Calculated properties

| compound | symmetry | method | result | observed |
|---|---|---|---|---|
| Ba2CuPO | P21/m | r2SCAN | ratio of bulk modulus to shear modulus 1.92; speed of sound (longitudinal) 4.14 km/s; transverse elastic wave velocity v_t 2.30 km/s; average sound velocity 2.56 km/s; Θ_D 265 K; κ_ph,min 0.59 W/(m K) | - |
| Na3CuSe2 | R-3c | r2SCAN+rVV10 | electric field gradient (EFG) V_zz at sodium nuclei 0.67 ×10²¹ V/m²; EFG asymmetry (Na) 0.00; absolute value of the nuclear quadrupole coupling constant of sodium 1.69 MHz; highest Na NQR frequency 0.844 MHz; electric field gradient (EFG) V_zz at copper nuclei -9.93 ×10²¹ V/m²; EFG asymmetry (Cu) 0.00 | - |
| cubic π-SnS | - | r2SCAN+rVV10 | formation energy -0.52 eV atom⁻¹ | SnS (Pnma): formation enthalpy = -100 kJ/mol, or -0.518 eV/atom (298 K) |
| Mg3Al4 | R-3m | r2SCAN | modulus of elasticity in shear 18.6 GPa; Young's modulus E 49.6 GPa; Poisson's ratio 0.33; density 2.23 g/cc; incompressibility K 46.8 GPa; universal anisotropy factor A_U 2.4 | - |
| RbY5Se8 | C2/m | r2SCAN+rVV10 | hull distance 19 meV per atom; cohesive energy E_c 5.29 eV atom⁻¹; density 4.61 g/cc | - |
| alpha-Ga4GeO8 | C2/m | r2SCAN | m_e*[010] 0.27 m0; electron mass 11° off the c-axis 0.29 m0; effective mass of electrons at an angle of 11° to the normal of the (100) plane 0.32 m0 | - |
| Mo3MnB4 | Pmm2 | r2SCAN | V/N 9.9 Å^3/atom | - |
| BiInSe | Pnma | r2SCAN+rVV10 shifted to the HSE06 gap | long-wavelength refractive index 3.57; high-frequency relative permittivity 12.7; refractive index n (λ = 589 nm) 4.39; optical anisotropy Δn in the long-wavelength limit 0.151; Δn at 589 nm 0.729; photon energy at which the direct absorption coefficient reaches 1 μm⁻¹ 1.19 eV | - |
| SrNi6Cu6 | Immm | r2SCAN | real part of the relative permittivity at 633 nm -5.2; imaginary relative permittivity (2nk) at 633 nm 17 | - |
| La6MgAg5 | Immm | r2SCAN | bulk modulus 50 GPa | - |
| CsYSiO4 | P21/m | r2SCAN | occupation n_5p per Cs atom 5.9; occupied Cs 5p band center relative to the valence band maximum -6.49 eV; occupation n_4d per Y atom 1.1; occupied Y 4d band center relative to the valence band maximum -2.44 eV; occupation n_3p per Si atom 0.9; occupied Si 3p band center relative to the valence band maximum -3.44 eV | - |
| Rb2LaScSe4 | P2/m | r2SCAN+rVV10 shifted to the HSE06 gap | long-wavelength refractive index 2.32; high-frequency relative permittivity 5.37; refractive index n (λ = 589 nm) 2.50; optical anisotropy Δn in the long-wavelength limit 0.143; Δn at 589 nm 0.213; photon energy at which the direct absorption coefficient reaches 1 μm⁻¹ 2.93 eV | - |
| RbEuP4O12 | P21/c | r2SCAN | occupation n_3p per P atom 1.1; occupied P 3p band center relative to the valence band maximum -5.55 eV; occupation n_2p per O atom 5.0; occupied O 2p band center relative to the valence band maximum -2.78 eV | - |
| Tl2PbHgO2 | P21/m | r2SCAN+SOC | valence-band spin-splitting energy 0.00 meV; linear-in-k valence-band spin-splitting parameter 0.00 eV Å; conduction-band spin splitting Δ_c 0.00 meV; conduction-band spin-splitting constant α 0.00 eV Å | - |
| CuZrSnS4 | Imma | r2SCAN | worst-axis ρ_0λ 46.8 ×10⁻¹⁶ Ω m² | - |
| Ba2Pt6GaAs | R-3m | r2SCAN | single-crystal elastic constant C11 174 GPa; single-crystal elastic constant C12 91.4 GPa; single-crystal elastic constant C13 88.2 GPa; single-crystal elastic constant C33 145 GPa; single-crystal elastic constant C44 19.4 GPa; single-crystal elastic constant C14 -10.2 GPa | - |
| Zn2PaI8 | C2/m | r2SCAN+rVV10 | hull distance 56 meV per atom; cohesive energy E_c 2.81 eV atom⁻¹; density 4.31 g/cc; SOC-corrected formation energy -0.807 eV atom⁻¹ | - |
| CuAuZn6 | P-1 | r2SCAN | single-crystal elastic constant C11 152 GPa; single-crystal elastic constant C12 81.7 GPa; single-crystal elastic constant C13 82.2 GPa; single-crystal elastic constant C22 151 GPa; single-crystal elastic constant C23 83.4 GPa; single-crystal elastic constant C33 149 GPa | - |
| C24H36N2NiO8 | P1 | r2SCAN+rVV10 | occupation n_2p per C atom 2.8; occupied C 2p band center relative to the valence band maximum -5.37 eV; occupation n_2p per O atom 4.8; occupied O 2p band center relative to the valence band maximum -4.46 eV | - |
| V3Mn2Rh | P4/mmm | r2SCAN | imaginary part of the dielectric constant due to interband transitions at 3 eV 20; imaginary part of the dielectric constant due to interband transitions at 5 eV 11 | - |
| Tb5Tl3 | I4/mcm | r2SCAN | occupation n_5d per Tb atom 1.9; normalized first moment of the occupied Tb 5d projected density of states about E_F -1.53 eV; occupation n_6s per Tl atom 1.3; normalized first moment of the occupied Tl 6s projected density of states about E_F -6.93 eV; occupation n_6p per Tl atom 2.5; normalized first moment of the occupied Tl 6p projected density of states about E_F -1.61 eV | - |
| SrRh(PO4)2 | C2/m | r2SCAN | m_h* (∥ b) 1.8 m0; m*_h,∥c 30 m0 | - |
| La2ScZrP4 | P2/m | r2SCAN | real part of the relative permittivity at 633 nm 11; imaginary relative permittivity (2nk) at 633 nm 10 | - |
| Mn3FeSi4 | R3 | r2SCAN | electric field gradient (EFG) V_zz at manganese nuclei -1.34 ×10²¹ V/m²; EFG asymmetry (Mn) 0.31; absolute value of the nuclear quadrupole coupling constant of manganese 10.7 MHz; highest Mn NQR frequency 3.15 MHz; electric field gradient (EFG) V_zz at iron nuclei -1.90 ×10²¹ V/m²; EFG asymmetry (Fe) 0.00 | - |
| Rb2NaCuCl6 | Fm-3m | HSE06 | calculated minimum direct energy gap 1.52 eV | - |
| Ba2Sr4Bi3F2 | I4/mmm | r2SCAN+rVV10 | occupation n_2p per F atom 5.8; normalized first moment of the occupied F 2p projected density of states about E_F -8.40 eV | - |
| Nb2B3 | Cmcm | r2SCAN | reflectance at 450 nm 51 %; reflectance at 550 nm 54 %; reflectance at 633 nm 56 %; reflectance at 650 nm 57 % | - |
| AuSiAs | R3m | r2SCAN | V/N 22.6 Å^3/atom | - |
| KHgMn2Cl8 | P-1 | r2SCAN+U+rVV10 | magnetic moment on the manganese atom 4.15 μB | - |
| L12 TiIr3 | Pm-3m | r2SCAN | density of states at the Fermi energy including spin-orbit interaction 0.67 per eV per atom; spin-orbit-corrected cohesive energy E_coh 6.73 eV atom⁻¹ | - |
| Sr5Ti4MoO15 | Cmmm | r2SCAN+U | electric field gradient (EFG) V_zz at molybdenum nuclei 4.09 ×10²¹ V/m²; EFG asymmetry (Mo) 0.60; absolute value of the nuclear quadrupole coupling constant of molybdenum 2.18 MHz; highest Mo NQR frequency 0.616 MHz | - |
| KAgZrSe3 | P21/m | HSE06 | calculated minimum direct energy gap 1.25 eV; calculated band gap with SOC 1.12 eV | - |